{"formula": "magnesium zinc sulfide (MgZn2S3)", "sg": "Cmc21", "xc": "r2SCAN", "electron-phonon coupling λ with 0.1 holes per atom in r2SCAN": 0.25, "logarithmic mean energy of the phonons that couple with 0.1 holes per atom in r2SCAN [meV]": 13.0, "superconducting temperature by anisotropic theory with 0.1 holes per atom in r2SCAN [K]": 0.0, "superconducting temperature with 0.1 holes per atom in r2SCAN [K]": 0.0}